Computed values

r2SCAN+rVV10 predicts that a (101̄1) slab of Sc₂Co₃Al (R3̄m) has an electron work function of 2.75 eV.
DFT-r2SCAN gives a (221) slab of Ta₃Si₂ (P4/mbm) an electron work function of 4.33 eV.
DFT-r2SCAN predicts that a (010) slab of Hf₂ZnN (Cmcm) has an electron work function of 4.65 eV.
DFT-r2SCAN predicts that a (261̄) slab of Hf₂Ni₇ (C2/m) (spin-paired calculation) has an electron work function of 4.15 eV.
DFT-r2SCAN gives a (112) slab of NdPt₂AlSi (P4/nmm) an electron work function of 3.86 eV.
DFT-r2SCAN predicts that a (111) slab of L12 Ni₃Ge has an electron work function of 4.91 eV.
DFT (LDA) gives the (111) surface of orthorhombic PtSi (Pnma) an electron work function of 5.29 eV. Experiment gives PtSi (Pnma) a work function of 4.97 eV.
DFT-r2SCAN gives the (11-21) surface of Fe3GaGe2 (P6/mmm) an electron work function of 4.45 eV.
DFT-PBEsol predicts that a (101̄0) slab of Zr₃O₂ (R3̄c) has an electron work function of 3.32 eV.
DFT-r2SCAN predicts that the (10-10) surface of D019 Fe3Ga (P63/mmc) has an electron work function of 4.62 eV.
DFT-r2SCAN predicts that a (011̄2) slab of Li₄Pd₃Ga (R3̄m) has an electron work function of 2.98 eV.
DFT-r2SCAN gives a (331) slab of TiVRe₂ (Fm3̄m) an electron work function of 4.36 eV.
DFT-PBEsol predicts that a (001) slab of Ti3P-type Ta₃Si has an electron work function of 4.44 eV.
r2SCAN+rVV10 predicts that the (110) surface of YbAu2In (Fm-3m) has an electron work function of 3.77 eV.
DFT-r2SCAN predicts that a (101) slab of ScPd₂Sn₂ (Pmmn) has an electron work function of 4.40 eV.
DFT-r2SCAN predicts that a (001) slab of TiV₃C (Pnma) has an electron work function of 3.76 eV.
DFT-r2SCAN predicts that a (221) slab of Ta₃Al (Cmcm) has an electron work function of 4.64 eV.
DFT-r2SCAN gives a (331) slab of CaRh₂Sn (Fm3̄m) an electron work function of 3.29 eV.
DFT-r2SCAN predicts that the (210) surface of Y2MgNi2 (P4/mbm) (no spin) has an electron work function of 3.08 eV.
DFT-r2SCAN gives a (101̄3) slab of SrZnGe (P6₃/mmc) an electron work function of 2.96 eV.
DFT-r2SCAN predicts that a (312) slab of Fe₇Co₄Ga (Cmmm) has an electron work function of 4.86 eV.
DFT-r2SCAN gives a (210) slab of B2 MgAg an electron work function of 3.88 eV.
DFT-r2SCAN predicts that a (001) slab of La₃AgSn₃ (C2/m) has an electron work function of 3.74 eV.
DFT-r2SCAN predicts that a (113) slab of CaAg₆Ga₂ (P4/mmm) has an electron work function of 4.06 eV.